Simulation summary

Within PBEsol on rescaled r2SCAN geometries, cleavage fracture on (311) planes in Pt in Fm3̄m (interlayer spacing 1.19 Å at the cleavage plane) (remark: not checked against measurements) is found to have a Griffith work of fracture after relaxation in a 1×1 in-plane cell (both fracture surfaces together) of 4.40 J m-2, an unrelaxed cleavage energy (total for both faces) of 4.76 J m-2 and a peak cohesive stress in unrelaxed cleavage, approximated by the stress at r2SCAN's peak-stress opening of 30.4 GPa. Within DFT (r2SCAN), cleavage fracture on (101̄0) planes in TaN in P6̄2m (ε-phase structure, with a stepped cut in a cell of 2.91 × 10.40 Å) (remark: not checked against measurements; r2SCAN probably overstates the clean faces' magnetism; may depend on the slab's thickness) is found to have a relaxed W_sep (two-surface total, lowest-energy r2SCAN geometry found) of 6.42 J m-2. Cleavage fracture on (100) planes in BeSe in F4̄3m (cleaved between atomic layers 1.29 Å apart, one surface Se-terminated and the other Be-terminated) was studied in HSE06 on r2SCAN geometries (remark: not checked against measurements; may depend on the slab's thickness), where its Griffith work of fracture after relaxation in a 1×1 in-plane cell (both fracture surfaces together) equals 5.24 J m-2. Cleavage through a sheet of Ag on Ru sites in the (0001) plane of Ru in P63/mmc (3.95 Ag per nm² or 1 per 4 primitive cells of the plane, neutral cell, cut between atomic planes 2.13 Å apart) was studied in RPBE on rescaled r2SCAN geometries (remark: not checked against measurements), where its relaxed work of separation W_sep (both surfaces combined) equals 3.79 J m-2. Within DFT (r2SCAN), cleavage fracture on (100) planes in Cu₃Au in Pm3̄m (L1₂ structure, cleaved between planes 1.87 Å apart, pure Cu termination on one face and mixed Cu–Au on the other) (remark: not checked against measurements) is found to have a Griffith work of fracture after relaxation in a 1×1 in-plane cell (both fracture surfaces together) of 3.06 J m-2, an unrelaxed cleavage energy (total for both faces) of 3.11 J m-2, a maximum traction under rigid separation of 21.1 GPa, an opening displacement at peak traction of 0.56 Å and an unrelaxed work of separation per bond broken of 0.34 eV. Within r2SCAN+rVV10 on r2SCAN geometries, cleavage through a sheet of Sn on Cu sites in the (111) plane of Cu in Fm-3m (6.03 Sn per nm² or 1 per 3 primitive cells of the plane, neutral cell, cut between atomic planes 2.06 Å apart) (remark: not checked against measurements) is found to have a relaxed work of separation W_sep (both surfaces combined) of 2.27 J m-2. Cleavage fracture on (010) planes in TiSi in Pnma (FeB prototype, lattice setting b < c < a, cleavage between planes spaced 1.82 Å, each surface terminated by both Ti and Si) was studied in DFT (r2SCAN) (remark: not checked against measurements), where its Griffith work of fracture after relaxation in a 1×1 in-plane cell (both fracture surfaces together) equals 4.03 J m-2, its unrelaxed cleavage energy (total for both faces) equals 4.45 J m-2, its maximum traction under rigid separation equals 33.7 GPa, its opening displacement at peak traction equals 0.6 Å and its unrelaxed work of separation per bond broken equals 0.90 eV. Cleavage fracture on (001) planes in NiGe in Pnma (structure type: MnP, cell edges: b < a < c, plane spacing at cut: 1.00 Å, termination: Ge (both sides)) was studied in RPBE on rescaled r2SCAN geometries (remark: not checked against measurements), where its Griffith work of fracture after relaxation in a 1×1 in-plane cell (both fracture surfaces together) equals 2.37 J m-2, its unrelaxed cleavage energy (total for both faces) equals 2.55 J m-2 and its peak cohesive stress in unrelaxed cleavage, approximated by the stress at r2SCAN's peak-stress opening equals 18.4 GPa. Within r2SCAN+rVV10 on r2SCAN geometries, cleavage fracture on (001) planes in PtSi in Pnma (structure type: MnP, cell edges: b < a < c, plane spacing at cut: 0.98 Å, termination: Si (both sides)) (remark: not checked against measurements; in r2SCAN the structure is unstable, or nearly so, even before it's strained) is found to have a Griffith work of fracture after relaxation in a 1×1 in-plane cell (both fracture surfaces together) of 3.76 J m-2, an unrelaxed cleavage energy (total for both faces) of 4.23 J m-2 and a peak cohesive stress in unrelaxed cleavage, approximated by the stress at r2SCAN's peak-stress opening of 28.0 GPa. Within PBEsol on rescaled r2SCAN geometries, cleavage fracture on (311) planes in RuAl in Pm3̄m (cleaved between atomic layers 0.45 Å apart, one surface Ru-terminated and the other Al-terminated) (remark: not checked against measurements; may be of another magnetic state) is found to have a Griffith work of fracture after relaxation in a 1×1 in-plane cell (both fracture surfaces together) of 5.88 J m-2, an unrelaxed cleavage energy (total for both faces) of 6.23 J m-2 and a peak cohesive stress in unrelaxed cleavage, approximated by the stress at r2SCAN's peak-stress opening of 35.9 GPa. Cleavage fracture on (100) planes in IrSi in Pnma (MnP-type (b shortest, c longest axis), stepped cut, in-plane cell 6.50 Å × 7.06 Å at 63°) was studied in PBEsol on rescaled r2SCAN geometries (remark: not checked against measurements), where its relaxed W_sep (two-surface total, lowest-energy r2SCAN geometry found) equals 5.45 J m-2. Within RPBE on rescaled r2SCAN geometries, cleavage fracture on (100) planes in RuTi in Pm3̄m (cleaved with a step, in-plane cell dimensions 3.07 × 6.13 Å) (remark: not checked against measurements) is found to have a relaxed W_sep (two-surface total, lowest-energy r2SCAN geometry found) of 5.08 J m-2. (111) cleavage through a layer of substitutional In on Ir sites in Ir in Fm3̄m (In coverage 3.91 atoms nm⁻² or 1 per 4 primitive 1×1 cells, no net cell charge, cleavage through a 2.22 Å interlayer gap) was studied in PBEsol on rescaled r2SCAN geometries (remark: not checked against measurements), where its relaxed work of separation W_sep (both surfaces combined) equals 4.30 J m-2. Within r2SCAN+rVV10 on r2SCAN geometries, cleavage fracture on (100) planes in HfSi₂ in Cmcm (C49 structure (c < a < b), atoms of the cut plane divided between the halves, one face ending in 1 Hf and 1 Si per cell, the other in 1 Hf and 3 Si per cell) (remark: not checked against measurements; r2SCAN probably overstates the clean faces' magnetism) is found to have a Griffith work of fracture after relaxation in a 1×1 in-plane cell (both fracture surfaces together) of 4.34 J m-2. Cleavage fracture on (110) planes in NiSi in Pnma (MnP type, b < a < c, corrugated cleavage with the two halves interlocking by 0.40 Å, Si-terminated on both sides) was studied in DFT (r2SCAN) (remark: not checked against measurements), where its Griffith work of fracture after relaxation in a 1×1 in-plane cell (both fracture surfaces together) equals 3.78 J m-2. Within HSE06 on r2SCAN geometries, cleavage fracture on (101̄0) planes in InP in P6₃mc (wurtzite, cleaved across the 2.41 Å interlayer spacing, mixed In/P termination on both faces) (remark: not checked against measurements) is found to have a Griffith work of fracture after relaxation in a 1×1 in-plane cell (both fracture surfaces together) of 1.199 J m-2. Cleavage fracture on (112̄2) planes in AlN in P6₃mc (corrugated cleavage in wurtzite, interlocking depth 0.31 Å, one half Al-terminated, the other N-terminated) was studied in r2SCAN+rVV10 on r2SCAN geometries (remark: not checked against measurements; may depend on the slab's thickness), where its Griffith work of fracture after relaxation in a 1×1 in-plane cell (both fracture surfaces together) equals 8.02 J m-2. Cleavage fracture on (111) planes in GaAs in F4̄3m (cleaved between atomic layers 2.46 Å apart, one surface Ga-terminated and the other As-terminated) was studied in HSE06 on r2SCAN geometries (remark: not checked against measurements; may depend on the slab's thickness; may be of another magnetic state), where its Griffith work of fracture after relaxation in a 1×1 in-plane cell (both fracture surfaces together) equals 2.78 J m-2. Cleavage fracture on (110) planes in SrTiO₃ in Pm3̄m (ideal cubic perovskite, cut sharing one atomic plane between the two sides, O terminating both halves) was studied in DFT (r2SCAN) (remark: not checked against measurements; in r2SCAN the structure is unstable, or nearly so, even before it's strained; may depend on the slab's thickness), where its Griffith work of fracture after relaxation in a 1×1 in-plane cell (both fracture surfaces together) equals 2.53 J m-2. Cleavage fracture on (210) planes in MgO in Fm3̄m (cleaved with a step, in-plane cell dimensions 4.20 × 9.38 Å) was studied in DFT (r2SCAN) (remark: not checked against measurements), where its relaxed W_sep (two-surface total, lowest-energy r2SCAN geometry found) equals 3.25 J m-2. Within RPBE on rescaled r2SCAN geometries, cleavage fracture on (111) planes in Nb in Im3̄m (interlayer spacing 0.95 Å at the cleavage plane) (remark: not checked against measurements; may be of another magnetic state) is found to have a Griffith work of fracture after relaxation in a 1×1 in-plane cell (both fracture surfaces together) of 4.42 J m-2, an unrelaxed cleavage energy (total for both faces) of 5.05 J m-2 and a peak cohesive stress in unrelaxed cleavage, approximated by the stress at r2SCAN's peak-stress opening of 27.0 GPa. Within r2SCAN+rVV10 on r2SCAN geometries, cleavage fracture on (100) planes in Pb in Fm3̄m (interlayer spacing 2.50 Å at the cleavage plane) (remark: not checked against measurements) is found to have a Griffith work of fracture after relaxation in a 1×1 in-plane cell (both fracture surfaces together) of 1.03 J m-2, an unrelaxed cleavage energy (total for both faces) of 1.126 J m-2 and a peak cohesive stress in unrelaxed cleavage, approximated by the stress at r2SCAN's peak-stress opening of 5.27 GPa. Cleavage fracture on (110) planes in CuBe in Pm3̄m (cleaved between atomic layers 1.89 Å apart, each surface terminated by both Cu and Be) was studied in PBEsol on rescaled r2SCAN geometries (remark: not checked against measurements), where its Griffith work of fracture after relaxation in a 1×1 in-plane cell (both fracture surfaces together) equals 4.04 J m-2, its unrelaxed cleavage energy (total for both faces) equals 4.06 J m-2 and its peak cohesive stress in unrelaxed cleavage, approximated by the stress at r2SCAN's peak-stress opening equals 28.4 GPa. Within r2SCAN+rVV10 on r2SCAN geometries, cleavage fracture on (100) planes in CaO in Fm3̄m (cleaved between atomic layers 2.40 Å apart, each surface terminated by both Ca and O) (remark: not checked against measurements) is found to have a Griffith work of fracture after relaxation in a 1×1 in-plane cell (both fracture surfaces together) of 1.885 J m-2, an unrelaxed cleavage energy (total for both faces) of 1.913 J m-2 and a peak cohesive stress in unrelaxed cleavage, approximated by the stress at r2SCAN's peak-stress opening of 13.7 GPa.